Simulation summary

Compound & Symmetry & Theory & Result \\
\hline
LaSbP$_2$ & Cm, #8 & r²SCAN & density of states at the Fermi level with spin-orbit coupling 0.011 per eV per atom \\
Ce2VO2Se2 & C2/m & r²SCAN & m$_e$* along b 2.3 m0; c-axis electron effective mass 3.5 m0; electron effective mass perpendicular to the bc plane 49 m0 \\
ZnCu$_5$Sb & P4/mmm, #123 & r²SCAN & volume 14.2 A^3/atom \\
ReY$_3$C$_3$ & Cmcm, #63 & r²SCAN & EFG tensor eigenvalue V$_{zz}$ for Re 45.4 ×10²¹ V/m²; Re-site field-gradient asymmetry parameter 0.90; Re quadrupolar coupling constant C$_Q$ (absolute value) 2132 MHz; highest Re NQR frequency 574 MHz \\
SnAg$_2$YSe$_4$ & P2/m, #10 & r²SCAN & N(E$_F$) 0.16 per eV per atom \\
Al$_7$Ag$_4$ & C2/m, #12 & r²SCAN & single-crystal elastic constant C46 -1.4 GPa \\
CaSc2Pd9 & P4/mmm & r²SCAN & interband contribution to ε$_2$ at 3 eV 12; interband contribution to ε$_2$ at 5 eV 7.2 \\
SnIn$_3$Pd$_4$Ba$_2$ & P$\bar{4}$m2, #115 & r²SCAN & calculated bandgap energy 0.00 eV \\
AlMnTlF$_6$ & P312, #149 & r2SCAN+U & effective mass of conduction electrons within the a–b plane 0.92 m0; c-axis electron effective mass 1.2 m0 \\
CoSr$_2$SbN & P4/mmm, #123 & HSE06 & calculated bandgap energy 0.00 eV \\
Al$_2$BaBr$_8$ & P2/c, #13 & r2SCAN+rVV10 & conduction-band effective mass 0.49 m0 \\
Ga$_4$Zn$_3$AgLa$_2$ & P$\bar{4}$m2, #115 & r²SCAN & R at λ = 450 nm 55 %; R at λ = 550 nm 57 %; R at λ = 633 nm 57 %; R at λ = 650 nm 57 % \\